With RPBE, we obtain for LaPd2As2 (lanthanum palladium arsenide) (space group I4/mmm) an average DOS within approximately ±0.2 eV of the Fermi level of 0.349 states/eV per atom.

Calculations on PtPdSi2 (space group Pmn21) (-1.2% uniaxial strain along [100]) with SevenNet-0 (machine-learned potential) yield a mean atomic volume of 15.2 Å³ per atom.

When Cu3Pd (Pm-3m) is measured, a = 3.7 Å (L1_2 (AuCu3 type), composition approximate). Calculations on L12 Cu3Pd (space group Pm-3m) with PBEsol yield a crystallographic density D_x of 10.08 g/cm³, a mean distance to the closest neighbouring atom of 2.586 Å, a unit-cell parameter a of 3.657 Å and an average distance from the Cu site to its 12 nearest neighbors of 2.586 Å.

With AM05, we obtain for Au3Cd intermetallic (space group Pm-3m) (pressure: 3 GPa) an average DOS within approximately ±0.2 eV of the Fermi level of 0.305 states/eV per atom.

With rev-vdW-DF2, we obtain for SnW3S7Se (space group P3m1) a formation energy of -0.65 eV per atom.

Calculations on CuInAsCl (space group I212121) ((001) biaxial strain, ε_∥ = +3.6%, ε_⊥ = 0) with PET-MAD-S 1.6 (machine-learned potential) yield a strain-induced change in total energy of 18.25 meV per atom and a mean biaxial stress (tension positive) of 2.723 GPa.

Calculations on In3Ga2AlAs6 (indium gallium aluminum arsenide) (space group Cm) with LDA yield a formation energy of -0.27 eV per atom.

Calculations on BST50 (space group Fm-3m) with PET-OMat-S (machine-learned potential) yield a mean atomic volume of 12.7 Å³ per atom.

With LDA, we obtain for ordered Zn0.5Hg0.5Se (space group P-4m2) a bulk modulus of 64 GPa.

With PBE, we obtain for CaMg4Fe intermetallic (space group Pmma) a mean atomic volume of 23.5 Å³ per atom.

Calculations on Mo3ReS8 (molybdenum rhenium sulfide) (space group Imm2) ((001) plane strained biaxially by -1%) with PBE+D3(BJ) yield an average DOS within approximately ±0.4 eV of the Fermi level of 0.235 states/eV per atom, a strain-induced change in total energy of 1.727 meV per atom and a mean biaxial stress (tension positive) of -1.498 GPa.

Calculations on SnReSe4 (tin rhenium selenide) (space group P2/m) with PBE (remark: doubtful: the run may have ended in a false, metastable or unconverged electronic or spin state) yield a magnetization M of 0.16 μB/atom.